r2SCAN on r2SCAN+rVV10 geometries predicts that a Zr atom (in C7H11NZr; bonded to N and 5 C, and to 3 O of the surface) of the adsorbed product of the step O-H* + O-Zr(C5H5)(NMe2)2* → (O)2Zr(C5H5)(NMe2)* + HNMe2 (earlier: ZrCp(NMe2)3 binds at O-H and loses NMe2 as HNMe2) on (0001) face of hexagonal-phase La2O3 after hydroxylation, with OH at an areal density of 10.0 nm⁻² (surface coverage 0.83 nm⁻²) (remark: one of several forms of this termination; the surface is metastable, as it has a lower form; the product may have lower forms) has an initial-state Bader charge of Zr (no core hole) of 2.43 e.